First-principles data

Experiment gives undoped AgInS2 (chalcopyrite, I-42d) a band gap of 1.87 eV (300 K). A neutral Ag self-interstitial (Agᵢ) in silver indium disulfide (AgInS₂) (R3m) (supercell of 28 atoms) was studied in HSE06, where its calculated widest gap near the Fermi level equals 1.367 eV and its calculated gap between filled and empty levels equals 0.000 eV.

Within HLE17, Cd substituting for Cu in Rb2NaCuF6 (Fm-3m) (1 in 4) is found to have a calculated widest gap near the Fermi level of 6.305 eV and a calculated gap between filled and empty levels of 0.000 eV.

Within HSEsol, Cd₄Hg₃Te₇ (P1) is found to have a calculated widest gap near the Fermi level of 0.663 eV and a calculated gap between filled and empty levels of 0.663 eV.

Within HSE06, neutral H at an interstitial site (Hᵢ) in CaO₄Ru (I4₁/amd) (supercell of 48 atoms) is found to have a calculated widest gap near the Fermi level of 2.063 eV, a calculated gap between filled and empty levels of 2.063 eV, a net spin moment of the cell of 1 μB and a largest spin moment on one atom of 0.927 μB.